Calculated properties

orthorhombic TiWO5 [Pmc2_1] (+1.5% [100] uniaxial strain, lateral dimensions fixed) was studied in PBEsol (remark: doubtful), where its harmonic average of the effective mass of holes over crystal directions equals 4.989 m_0.

triclinic MgLiCuSnSTe3 [P1] was studied in AM05, where its harmonic average of the effective mass of holes over crystal directions equals 0.393 m_0.

Within PBEsol, CdAl4P4S [R3m] is found to have a harmonic average of the effective mass of holes over crystal directions of 0.409 m_0.

monoclinic Ba2LuBiO6 [C2/m] was studied in PBEsol (remark: doubtful), where its harmonic average of the effective mass of holes over crystal directions equals 1.090 m_0.

Within PBEsol, trigonal RbMgCrBr6 [P312] (remark: doubtful) is found to have a harmonic average of the effective mass of holes over crystal directions of 6.325 m_0.

Within rev-vdW-DF2, rhombohedral ordered Hf0.75Zr0.25S2 [R-3m] is found to have a harmonic average of the effective mass of holes over crystal directions of 0.728 m_0.

Within rVV10, monoclinic POF [P2_1] (+3.6% [001] uniaxial strain, lateral dimensions fixed) (remark: doubtful) is found to have a harmonic average of the effective mass of holes over crystal directions of 1.249 m_0.

Within MS0, trigonal BaRhAsO6 [P-31c] is found to have a harmonic average of the effective mass of holes over crystal directions of 1.987 m_0 and a maximum spin magnetic moment on a single atom of 1.023 Bohr magnetons.